Calculated properties

Calculations on AgSe (space group P63mc) with DFT-r2SCAN yield a density of 6.05 g/cm³, an energy above competing phases of 194 meV/atom, a cohesive energy of 2.61 eV/atom and a states at Fermi level of 0.85 per eV per atom.
Calculations on the (21-30) Hf5Pd3 surface (space group P63/mcm) with DFT-r2SCAN yield a surface energy of 1.89 J/m².
Calculations on RbLaSi2Te2O12 (space group C2) with r²SCAN+rVV10 yield a volume of 14.5 Å³ per atom.
With DFT-r2SCAN, we obtain for Ag2W2O7 (space group Fd-3m) a shear modulus of 109 GPa and a Young's modulus of 273 GPa.
Calculations on Fe28Ga5Te8 (space group P4/m) with DFT-r2SCAN yield a largest atomic moment of 3.01 μB, a magnetisation of 1.22 T, a size of the spin polarisation at Fermi level of 19 % and a lead of parallel spins over the best other order of 32 meV per magnetic atom.
With DFT-PBEsol, we obtain for Ni2AlSn2 (space group P-3m1) a shear modulus of 15 GPa and a Young's modulus of 43 GPa.
With DFT-r2SCAN, we obtain for CaZnS2 (space group Pna21) a density of 3.32 g/cm³, an energy above competing phases of 142 meV/atom and a cohesive energy of 3.95 eV/atom.
Calculations on NaLi5MgTe4 (space group Pmmn) with DFT-HSE06 yield a computed least direct gap of 3.37 eV.
Calculations on Ca3C3Se (space group P-6m2) with DFT-r2SCAN yield a formation energy of -0.77 eV per atom.
With DFT-HSE06, we obtain for Be4TeSe3 (space group Pmn21) (carriers: holes) a hole mass in HSE06, in the lightest direction of 0.34 mₑ, a hole mass in HSE06, in the heaviest direction of 1.10 mₑ, an assured density-of-states mass of the holes in HSE06 of 0.51 mₑ, a complexity factor of the holes in HSE06 of 1.0, an assured complexity factor of the holes in HSE06 of 1.0 and a least vertical distance from the holes' band to the next, near its edge, in HSE06 of 0.12 eV.
Calculations on MgNb3Ru4 (space group I4/mmm) with DFT-r2SCAN yield a density of 9.53 g/cm³, an energy above competing phases of -17 meV/atom, a cohesive energy of 6.14 eV/atom and a states at Fermi level of 0.41 per eV per atom.
With r²SCAN+DMFT at 600 K, paramagnetic, we obtain for SrNb3O6 (space group P6322) (double counting: following, kelvin: 600) a paramagnet's gap by DMFT of 0.0 eV, a mass enhancement by DMFT of 1.13 and an electronic heat capacity coefficient γ by DMFT, per formula unit of 9.3 mJ/(mol K²).
With DFT-r2SCAN, we obtain for Mn12In4B3 (space group Im-3m) a magnetic moment of 2.17 μB per atom.
Calculations on Cu2ZnSiS4 (space group P21/c) (no spin) with DFT-HSE06 yield a formation energy of -0.66 eV per atom.
With DFT-HSE06, we obtain for Ba2Ge3Si (space group R32) a computed band gap of 0.42 eV.
With HSEsol, we obtain for MgCdZn2Te4 (space group I-42m) a computed band gap of 2.16 eV.
Calculations on TiMo3C4 (space group P-3m1) with DFT-r2SCAN yield a formation energy of -0.27 eV per atom.
Calculations on the (10-13) surface of HfMoC2 (space group P63/mmc) with DFT-r2SCAN yield a surface energy of 2.81 J/m².
With DFT-r2SCAN, we obtain for MgB2N2 (space group R-3m) a formation energy of -0.70 eV per atom.
Calculations on the (01-12) surface of MgCd2P2 (space group P-3m1) with r²SCAN+rVV10 yield a surface energy of 0.75 J/m².
With DFT-r2SCAN, we obtain for Ba2CaSnTe4 (space group R-3m) a shear modulus of 20 GPa and a Young's modulus of 51 GPa.
With DFT-r2SCAN, we obtain for Y15CuTi15WO56 (space group R-3m) a magnetic moment of 0.00 μB per atom.
Calculations on Cs2Bi6O3S6Cl2 (space group C2/m) with DFT-r2SCAN yield a magnetic moment of 0.00 μB per atom.
In experiments on TiO2 (phase not stated), the cohesive energy is 1913 kJ/mol, or 6.609 eV per atom (standard enthalpy of atomisation at 298 K). In experiments on TiO2 (tetragonal), the density is 4.25 g/cm³ (theoretical (fully dense)). Calculations on TiO2 (space group Pm-3m) with r²SCAN+rVV10 yield a density of 3.28 g/cm³, an energy above competing phases of 102 meV/atom and a cohesive energy of 6.82 eV/atom.